Relaxed structures from a DFT study of W on Si's site at the C core of the 90° Shockley partial in SiC (F-43m)

They can include metastable forms and reference structures, such as a clean host or a free molecule. Learned potentials proposed many of the starting structures, and made any amorphous part.

The defect in the dipole's cell (C288Si287W, charge -2), relaxed in r2SCAN:
576
Lattice="15.0888 -15.1411 0.0158 16.9147 15.1411 -0.0209 0 0 12.3218" pbc="T T T"
Si 15.605 -7.254 0.005
C 15.645 -5.367 0.008
C 20.931 -5.379 0.014
Si 22.704 -4.782 0.029
Si 6.603 -4.693 0.004
Si 17.433 -4.729 0.008
C 22.764 -2.912 0.05
C 27.865 -2.944 0.003
C 12.197 -2.829 0.001
C 17.536 -2.845 0.011
Si 2.877 -2.193 0.003
Si 14.036 -2.203 0.005
Si 19.331 -2.206 0.01
C 2.618 -0.306 0.025
C 14.291 -0.32 0.008
C 19.544 -0.324 0.013
Si 16.09 0.319 0.001
Si 6.052 0.362 0.012
C 16.274 2.208 0.004
C 21.623 2.186 0.013
Si 18.074 2.842 0.005
Si 23.467 2.768 0.042
Si 12.827 2.888 0.002
C 18.152 4.736 0.002
C 23.532 4.698 0.019
C 12.87 4.754 0.004
Si 25.34 5.325 -0.009
Si 14.633 5.369 0.002
Si 19.947 5.362 0.004
C 9.342 7.237 -0.005
C 14.641 7.246 0
C 19.966 7.261 -0.003
Si 11.11 7.84 0.013
Si 16.404 7.884 -0.006
Si 21.756 7.893 -0.003
C 11.093 9.697 0.036
C 16.369 9.771 -0.013
C 21.733 9.796 -0.012
Si 12.839 10.34 -0.002
Si 18.131 10.41 -0.016
Si 10.916 0.492 0.14
Si 24.529 -2.346 0.164
C 25.074 -0.56 0.659
Si 8.816 0.501 1.165
C 26.607 -0.523 1.34
C 9.411 -2.735 1.447
C 13.045 -12.94 1.531
Si 14.805 -12.297 1.54
C 14.734 -10.408 1.542
C 20.029 -10.366 1.529
Si 11.121 -9.81 1.541
Si 16.501 -9.771 1.544
C 11.127 -7.891 1.54
C 16.49 -7.886 1.545
C 21.776 -7.883 1.539
Si 12.926 -7.257 1.544
Si 7.543 -7.231 1.549
Si 18.26 -7.247 1.545
C 12.966 -5.357 1.547
C 18.292 -5.368 1.548
C 7.551 -5.296 1.54
Si 9.37 -4.663 1.504
Si 14.772 -4.732 1.548
C 3.829 -2.809 1.547
Si 26.983 -2.352 1.548
Si 11.341 -2.156 1.527
C 22.129 -0.378 1.53
Si 18.71 0.317 1.542
Si 30.181 0.306 1.498
C 3.258 2.23 1.528
C 13.647 2.212 1.544
C 8.447 2.316 1.465
Si 26.247 2.718 1.526
Si 15.425 2.843 1.546
Si 4.98 2.906 1.514
Si 10.201 2.94 1.525
C 15.497 4.731 1.542
C 26.234 4.663 1.526
C 10.22 4.789 1.538
Si 6.696 5.403 1.507
Si 11.994 5.369 1.543
Si 17.276 5.367 1.542
C 11.995 7.229 1.55
C 17.293 7.259 1.536
C 22.663 7.262 1.541
Si 13.755 7.86 1.542
Si 19.072 7.894 1.535
C 13.726 9.732 1.54
C 19.044 9.791 1.528
Si 15.47 10.389 1.527
Si 20.824 10.435 1.527
C 15.384 12.273 1.513
Si 17.116 12.93 1.514
C 16.899 14.82 1.511
Si 23.549 -7.298 1.551
C 23.548 -5.455 1.561
Si 25.304 -4.861 1.616
Si 20.067 -4.747 1.551
C 20.147 -2.867 1.553
C 14.877 -2.842 1.554
Si 21.92 -2.266 1.564
Si 16.691 -2.203 1.551
Si 5.614 -2.142 1.562
C 5.338 -0.255 1.609
C 11.757 -0.304 1.592
C 16.903 -0.317 1.554
Si 3.482 0.345 1.557
Si 13.503 0.321 1.565
C 24.355 2.104 1.615
C 18.935 2.209 1.551
Si 20.763 2.825 1.555
C 20.834 4.729 1.55
Si 22.644 5.339 1.56
C 25.287 -3.031 1.701
Si 23.896 0.209 1.843
C 9.093 -0.279 2.893
Si 27.427 0.249 2.93
Si 8.604 -2.107 3.019
C 29.303 -0.344 2.999
C 27.239 2.155 3.037
Si 29.025 2.814 3.044
Si 7.577 2.946 3.014
C 7.579 4.8 3.042
Si 14.48 12.909 3.043
C 15.712 -12.926 3.08
Si 17.461 -12.285 3.087
C 12.046 -10.425 3.078
C 17.393 -10.402 3.084
Si 13.829 -9.784 3.081
Si 19.147 -9.757 3.08
C 8.44 -7.883 3.086
C 13.822 -7.89 3.083
C 19.131 -7.887 3.084
Si 15.606 -7.256 3.084
Si 20.896 -7.27 3.082
Si 10.235 -7.233 3.077
C 15.646 -5.368 3.087
C 20.906 -5.415 3.089
C 10.258 -5.305 3.067
Si 22.674 -4.845 3.092
Si 12.082 -4.708 3.086
Si 17.432 -4.731 3.088
Si 6.655 -4.636 3.086
C 22.68 -3.021 3.093
C 27.872 -2.927 3.088
C 12.165 -2.81 3.099
C 17.535 -2.847 3.09
C 6.648 -2.667 3.087
Si 2.872 -2.195 3.081
Si 14.026 -2.196 3.098
Si 19.324 -2.218 3.09
C 2.629 -0.304 3.082
C 14.287 -0.315 3.124
C 19.533 -0.33 3.084
Si 0.827 0.323 3.062
Si 10.868 0.342 3.094
Si 16.089 0.32 3.107
Si 21.33 0.272 3.055
C 11.014 2.232 3.062
C 16.276 2.21 3.09
C 21.643 2.166 3.105
C 5.82 2.352 3.066
Si 12.792 2.844 3.079
Si 18.073 2.846 3.089
C 12.85 4.723 3.081
C 18.154 4.741 3.084
C 23.539 4.686 3.112
Si 25.346 5.326 3.072
Si 9.344 5.393 3.074
Si 14.623 5.353 3.082
Si 19.949 5.369 3.085
C 9.342 7.245 3.083
C 14.636 7.233 3.079
C 19.974 7.275 3.077
Si 11.116 7.83 3.096
Si 16.401 7.878 3.076
Si 21.769 7.913 3.076
C 11.106 9.676 3.117
C 16.369 9.766 3.068
C 21.763 9.836 3.067
Si 12.841 10.341 3.083
Si 18.129 10.408 3.065
C 18.034 12.296 3.055
Si 24.368 -2.356 3.236
Si 6.015 0.502 3.212
Si 23.52 2.756 3.158
C 23.848 -0.522 3.704
Si 8.107 0.509 4.249
C 22.316 -0.496 4.432
C 26.775 -0.39 4.504
C 8.436 2.319 4.549
C 13.036 -12.942 4.609
Si 14.803 -12.301 4.619
C 14.732 -10.411 4.623
C 20.028 -10.362 4.63
Si 11.146 -9.783 4.619
Si 16.5 -9.772 4.624
C 11.139 -7.875 4.617
C 16.488 -7.887 4.625
C 21.779 -7.88 4.623
Si 23.55 -7.285 4.638
Si 7.543 -7.23 4.627
Si 12.934 -7.25 4.621
Si 18.259 -7.25 4.624
C 12.973 -5.355 4.622
C 18.29 -5.373 4.628
C 23.551 -5.432 4.645
C 7.551 -5.299 4.626
Si 20.065 -4.759 4.628
Si 9.367 -4.665 4.619
Si 14.778 -4.73 4.628
C 20.143 -2.887 4.631
C 3.811 -2.826 4.616
C 14.889 -2.845 4.631
C 9.404 -2.737 4.618
Si 21.917 -2.323 4.618
Si 26.978 -2.284 4.604
Si 16.702 -2.203 4.633
Si 5.579 -2.143 4.623
C 16.937 -0.318 4.638
Si 3.42 0.337 4.641
Si 18.739 0.319 4.628
Si 30.161 0.305 4.558
C 3.251 2.231 4.618
C 13.634 2.215 4.627
C 18.941 2.21 4.629
Si 15.42 2.842 4.627
Si 20.766 2.826 4.627
Si 26.336 2.803 4.611
Si 4.976 2.912 4.618
Si 10.195 2.895 4.6
C 15.493 4.731 4.624
C 20.834 4.73 4.625
C 26.277 4.711 4.606
C 10.216 4.76 4.61
Si 22.641 5.349 4.631
Si 6.698 5.402 4.594
Si 11.989 5.354 4.623
Si 17.273 5.365 4.622
C 11.997 7.213 4.628
C 17.291 7.257 4.617
C 22.662 7.268 4.618
Si 13.756 7.852 4.62
Si 19.069 7.892 4.615
C 13.731 9.724 4.614
C 19.04 9.785 4.607
Si 15.472 10.39 4.606
Si 20.817 10.427 4.606
C 15.386 12.279 4.589
Si 17.12 12.931 4.592
C 16.899 14.823 4.576
Si 25.314 -4.843 4.663
C 25.297 -2.993 4.698
Si 11.299 -2.158 4.654
C 5.165 -0.28 4.678
C 11.573 -0.273 4.699
Si 13.436 0.333 4.657
C 24.556 2.141 4.702
Si 25.024 0.249 4.872
C 7.825 -0.283 5.959
C 10.274 -5.329 6.147
C 27.87 -2.935 6.136
Si 8.324 -2.138 6.092
C 19.644 -0.332 6.125
C 29.373 -0.346 6.111
Si 21.519 0.27 6.086
Si 27.577 0.253 6.054
C 21.684 2.171 6.139
C 27.264 2.152 6.144
C 5.871 2.258 6.143
Si 29.037 2.825 6.141
Si 7.587 2.934 6.102
C 7.577 4.789 6.129
Si 25.349 5.334 6.15
Si 9.345 5.383 6.149
C 16.37 9.772 6.149
C 21.732 9.798 6.147
Si 12.841 10.338 6.147
Si 18.131 10.411 6.147
C 18.037 12.3 6.138
Si 14.485 12.901 6.126
C 15.705 -12.926 6.164
Si 17.454 -12.283 6.168
C 12.051 -10.418 6.161
C 17.393 -10.396 6.166
Si 13.832 -9.779 6.164
Si 19.146 -9.738 6.162
C 8.442 -7.878 6.167
C 13.823 -7.885 6.164
C 19.138 -7.866 6.165
Si 15.609 -7.252 6.167
Si 10.241 -7.241 6.158
Si 20.908 -7.248 6.164
C 15.65 -5.364 6.169
C 20.933 -5.376 6.171
Si 22.707 -4.78 6.185
Si 6.603 -4.692 6.165
Si 12.094 -4.717 6.162
Si 17.438 -4.728 6.17
C 22.767 -2.897 6.187
C 6.528 -2.8 6.162
C 12.199 -2.827 6.164
C 17.549 -2.842 6.173
Si 2.878 -2.193 6.165
Si 14.04 -2.201 6.17
Si 19.351 -2.213 6.169
C 2.618 -0.306 6.188
C 14.297 -0.318 6.174
Si 0.811 0.322 6.159
Si 16.1 0.321 6.17
Si 6.051 0.363 6.175
C 16.276 2.21 6.167
C 11.069 2.339 6.156
Si 18.077 2.843 6.166
Si 23.537 2.775 6.183
Si 12.825 2.889 6.165
C 18.152 4.737 6.163
C 23.544 4.698 6.164
C 12.869 4.754 6.167
Si 14.632 5.369 6.164
Si 19.946 5.36 6.163
C 9.342 7.237 6.159
C 14.641 7.246 6.163
C 19.966 7.261 6.157
Si 11.115 7.827 6.165
Si 16.404 7.885 6.157
Si 21.754 7.898 6.155
C 11.103 9.676 6.174
Si 24.546 -2.342 6.277
Si 10.914 0.492 6.303
C 25.092 -0.519 6.615
Si 8.815 0.502 7.327
C 26.604 -0.52 7.428
C 9.412 -2.733 7.608
C 8.447 2.316 7.627
C 13.044 -12.94 7.697
Si 14.805 -12.297 7.705
C 14.735 -10.407 7.704
C 20.029 -10.363 7.691
Si 11.126 -9.807 7.703
Si 16.503 -9.768 7.706
C 11.13 -7.888 7.701
C 16.493 -7.883 7.706
C 21.776 -7.878 7.702
Si 12.93 -7.255 7.706
Si 23.546 -7.29 7.714
Si 7.545 -7.227 7.709
Si 18.265 -7.241 7.707
C 12.97 -5.355 7.708
C 18.302 -5.361 7.71
C 23.547 -5.441 7.724
C 7.552 -5.294 7.701
Si 25.317 -4.889 7.741
Si 9.371 -4.661 7.666
Si 14.778 -4.729 7.71
Si 20.08 -4.735 7.713
C 20.176 -2.854 7.714
C 3.828 -2.809 7.71
C 14.888 -2.839 7.715
Si 26.989 -2.352 7.676
Si 11.343 -2.155 7.688
Si 16.71 -2.201 7.714
Si 21.958 -2.239 7.728
Si 5.613 -2.142 7.725
C 22.21 -0.351 7.697
C 16.951 -0.316 7.704
Si 3.48 0.346 7.72
Si 13.504 0.323 7.727
Si 18.788 0.312 7.692
Si 30.168 0.305 7.666
C 3.258 2.232 7.69
C 13.647 2.214 7.706
C 18.958 2.204 7.698
Si 26.258 2.726 7.69
Si 15.426 2.845 7.707
Si 20.786 2.81 7.699
Si 4.98 2.908 7.676
Si 10.2 2.941 7.687
C 15.497 4.733 7.704
C 20.842 4.72 7.697
C 26.242 4.668 7.684
C 10.22 4.79 7.7
Si 6.696 5.406 7.67
Si 11.993 5.37 7.705
Si 17.276 5.367 7.703
Si 22.646 5.35 7.703
C 11.994 7.23 7.712
C 17.293 7.26 7.698
C 22.663 7.269 7.693
Si 13.753 7.863 7.702
Si 19.072 7.894 7.696
C 13.722 9.737 7.696
C 19.044 9.791 7.69
Si 15.467 10.391 7.688
Si 20.823 10.435 7.688
C 15.379 12.275 7.672
Si 17.112 12.93 7.676
C 16.89 14.821 7.671
C 25.318 -3.079 7.771
C 5.337 -0.254 7.771
C 11.758 -0.302 7.754
Si 24 0.261 7.834
C 24.37 2.137 7.759
C 9.093 -0.278 9.054
Si 27.358 0.228 9.142
C 15.711 -12.926 9.244
Si 17.46 -12.283 9.249
C 12.04 -10.433 9.241
C 17.394 -10.398 9.245
Si 13.825 -9.787 9.244
Si 19.149 -9.751 9.242
C 8.442 -7.88 9.246
C 13.822 -7.891 9.244
C 19.137 -7.877 9.246
Si 15.608 -7.254 9.246
Si 20.903 -7.254 9.245
Si 10.236 -7.232 9.239
C 15.652 -5.366 9.248
C 10.26 -5.304 9.228
Si 12.084 -4.707 9.247
Si 6.655 -4.635 9.248
C 27.858 -2.923 9.24
C 6.648 -2.667 9.248
Si 2.869 -2.195 9.243
Si 8.604 -2.106 9.181
C 2.624 -0.304 9.243
C 29.278 -0.345 9.16
Si 0.818 0.322 9.226
C 27.215 2.139 9.208
C 11.015 2.234 9.222
C 16.284 2.21 9.244
C 5.821 2.354 9.227
Si 12.792 2.846 9.24
Si 18.085 2.84 9.242
Si 29.009 2.802 9.212
Si 7.577 2.948 9.175
C 12.849 4.727 9.244
C 18.159 4.737 9.24
C 7.579 4.802 9.203
Si 25.345 5.33 9.231
Si 9.343 5.397 9.235
Si 14.622 5.356 9.243
Si 19.955 5.363 9.239
C 9.34 7.249 9.243
C 14.634 7.237 9.241
C 19.977 7.271 9.234
Si 16.4 7.88 9.237
Si 21.771 7.911 9.235
C 16.365 9.768 9.229
C 21.764 9.835 9.228
Si 12.834 10.347 9.241
Si 18.127 10.408 9.227
C 18.03 12.297 9.217
Si 14.467 12.913 9.204
C 20.921 -5.39 9.254
Si 22.686 -4.799 9.265
Si 17.442 -4.726 9.251
C 22.73 -2.946 9.272
C 12.168 -2.809 9.258
C 17.554 -2.842 9.253
Si 24.489 -2.431 9.297
Si 14.031 -2.194 9.256
Si 19.356 -2.206 9.26
C 24.516 -0.623 9.32
C 14.299 -0.313 9.277
C 19.592 -0.325 9.25
Si 10.868 0.343 9.254
Si 16.107 0.32 9.255
Si 21.431 0.288 9.294
C 21.645 2.188 9.261
Si 23.482 2.809 9.286
C 23.533 4.719 9.25
Si 11.113 7.835 9.258
C 11.099 9.683 9.275
Si 6.015 0.503 9.373
Si 8.107 0.509 10.409
C 26.783 -0.437 10.742
Si 30.136 0.298 10.727
C 8.437 2.32 10.709
C 16.887 14.823 10.739
C 13.025 -12.946 10.773
Si 14.795 -12.305 10.781
C 14.729 -10.413 10.784
C 20.028 -10.36 10.79
Si 11.133 -9.793 10.781
Si 16.499 -9.772 10.785
C 11.136 -7.88 10.777
C 16.49 -7.885 10.787
C 21.779 -7.876 10.784
Si 12.931 -7.253 10.782
Si 23.549 -7.279 10.798
Si 7.544 -7.231 10.788
Si 18.262 -7.243 10.786
C 12.973 -5.357 10.782
C 18.299 -5.364 10.791
C 23.55 -5.425 10.808
C 7.551 -5.299 10.787
Si 25.311 -4.836 10.836
Si 9.367 -4.665 10.779
Si 14.778 -4.731 10.787
Si 20.077 -4.735 10.796
C 20.175 -2.861 10.803
C 3.81 -2.828 10.777
C 14.889 -2.845 10.789
C 9.405 -2.737 10.778
Si 26.99 -2.283 10.789
Si 11.3 -2.158 10.813
Si 16.704 -2.203 10.789
Si 21.964 -2.227 10.825
Si 5.578 -2.143 10.784
C 22.217 -0.379 10.841
C 5.164 -0.28 10.838
C 16.935 -0.319 10.79
Si 3.419 0.337 10.801
Si 13.439 0.333 10.811
Si 18.741 0.315 10.787
C 3.252 2.231 10.778
C 13.637 2.215 10.784
C 18.939 2.209 10.787
C 24.429 2.228 10.815
Si 15.424 2.841 10.782
Si 20.759 2.83 10.793
Si 26.286 2.767 10.768
Si 4.976 2.913 10.778
Si 10.195 2.896 10.76
C 15.495 4.73 10.782
C 20.834 4.734 10.786
C 26.262 4.698 10.768
C 10.216 4.762 10.77
Si 6.698 5.405 10.755
Si 11.988 5.36 10.786
Si 17.277 5.363 10.78
Si 22.64 5.35 10.792
C 11.992 7.223 10.794
C 17.292 7.255 10.776
C 22.662 7.269 10.78
Si 13.753 7.858 10.782
Si 19.071 7.889 10.774
C 13.723 9.73 10.777
C 19.04 9.783 10.766
Si 15.466 10.393 10.768
Si 20.817 10.425 10.766
C 15.374 12.281 10.753
Si 17.11 12.932 10.754
C 25.299 -2.987 10.874
C 11.575 -0.273 10.857
W 24.598 0.174 10.974
C 7.826 -0.283 12.119
Si 27.529 0.24 12.238
C 15.705 -12.928 12.323
Si 17.453 -12.284 12.328
C 12.044 -10.423 12.322
C 17.392 -10.397 12.326
Si 13.826 -9.784 12.324
Si 19.145 -9.739 12.323
C 8.439 -7.883 12.328
C 13.82 -7.888 12.325
C 19.137 -7.867 12.326
Si 10.238 -7.245 12.317
Si 20.906 -7.248 12.325
C 10.272 -5.331 12.307
Si 12.092 -4.719 12.322
C 6.528 -2.801 12.322
Si 8.325 -2.138 12.252
C 29.363 -0.345 12.291
Si 0.81 0.321 12.317
Si 21.381 0.286 12.307
C 27.234 2.145 12.305
C 5.872 2.258 12.303
C 11.071 2.339 12.315
Si 29.016 2.817 12.3
Si 7.587 2.934 12.262
C 7.578 4.789 12.289
Si 9.345 5.384 12.308
C 18.036 12.299 12.297
Si 14.476 12.905 12.298
